formula; symmetry; system; theory; result
Co2RhRu; Cm; -1% equibiaxial strain in (010); GGA-PBE; "DOS near EF (about ±0.2 eV) 1.284 states/eV per atom; Fermi velocity averaged over the Fermi surface 2.733 10⁵ m/s; spin polarization ratio near the Fermi energy 0.80 %; largest atomic spin magnetic moment 1.397 μB; elastic strain energy 3.313 meV/atom; mean in-plane stress σ∥ (positive = tensile) -4.169 GPa"
MoNbTi2N4; P3m1; uniaxially strained by +1% along [1-100]; TPSS; DOS near EF (about ±0.2 eV) 0.646 states/eV per atom
CrNb3TaN5; R3m; at p = 4 GPa; r²SCAN; "DOS near EF (about ±0.2 eV) 0.419 states/eV per atom; spin polarization ratio near the Fermi energy 3.83 %; largest atomic spin magnetic moment 2.463 μB"
VMoC2; P4/mmm; +2.25% biaxial strain in the (110) plane, other dimensions held; GGA-PBEsol; "DOS near EF (about ±0.2 eV) 0.612 states/eV per atom; Fermi velocity averaged over the Fermi surface 4.982 10⁵ m/s"
AgAl3; Pm-3m; -; GGA-PBEsol; "DOS near EF (about ±0.2 eV) 0.344 states/eV per atom; Fermi velocity averaged over the Fermi surface 12.89 10⁵ m/s; VRH shear modulus G 23.34 GPa; VRH Young's modulus 64.53 GPa; elastic modulus C11 152.3 GPa; elastic modulus C12 61.03 GPa"
theta-Ga2Cu; -; +1.5% equibiaxial strain in (001); DFT-LDA; "DOS near EF (about ±0.2 eV) 0.268 states/eV per atom; Fermi velocity averaged over the Fermi surface 10.71 10⁵ m/s; mean in-plane stress σ∥ (positive = tensile) 1.989 GPa"
AlSi3; P-6m2; -; GGA-PBE; DOS near EF (about ±0.2 eV) 0.387 states/eV per atom
ScB3N4; Imm2; on the lattice of AlB3N4; rev-vdW-DF2; DOS near EF (about ±0.2 eV) 0.194 states/eV per atom
NiTiGe2Si2; F222; -; PW91; DOS near EF (about ±0.2 eV) 0.609 states/eV per atom
ordered Hf0.5Zr0.25Ti0.25N; R3m; uniaxially strained by +0.5% along [11-20]; GGA-PBE; DOS near EF (about ±0.2 eV) 0.313 states/eV per atom
Mo2GaC MAX phase; P63/mmc; -1.2% biaxial strain in the (0001) plane; r2SCAN+rVV10; DOS near EF (about ±0.2 eV) 0.527 states/eV per atom
Ni2PdPtGe4; Pm; uniaxially strained by -3% along [001]; r²SCAN; DOS near EF (about ±0.2 eV) 0.267 states/eV per atom